ScPdGa2 (space group Pnma, no. 62) / r²SCAN / imaginary part of the dielectric constant due to interband transitions at 3 eV 14 / imaginary part of the dielectric constant due to interband transitions at 5 eV 8.9